Computed values

## Y2TiAl9 (space group No. 164)
MS-B86bl results
density of states within about 0.4 eV of the Fermi level: 0.331 states/eV per atom
energy of mixing from YAl3 and TiAl3 in the Pm-3m structure: 19.85 meV/atom

## B1 ZrC, biaxially strained by -1.5% in the (110) plane
DFT-LDA results
lowest optical phonon at the zone centre (negative if imaginary): 456.0 cm⁻¹